Calculated properties

Compound & Space group & System & Method & Result \\
\hline
Mg-Rh-Zn compound MgRhZn & Amm2, #38 & +1% biaxial strain in the (100) plane & DFT-r2SCAN & longest distance from Zn to its first shell of neighbours 3.125 Å; strain normal to the (100) plane -0.697 % \\
Mg-Hf-Zn-Ga compound MgHfZnGa & Pmmm, #47 & +1.5% biaxial strain in the (010) plane & DFT-r2SCAN & longest distance from Zn to its first shell of neighbours 2.994 Å; strain normal to the (010) plane -1.034 % \\
ZnTaVO$_6$ (zinc tantalum vanadium oxide) & P1, #1 & +2% biaxial strain in the (001) plane & DFT-PBEsol & longest distance from Zn to its first shell of neighbours 1.986 Å; strain normal to the (001) plane -0.602 % \\
ZnHgS2 & Pmn21 & +1.5% biaxial strain in the (001) plane & DFT-HSE06 & longest distance from Zn to its first shell of neighbours 2.420 Å \\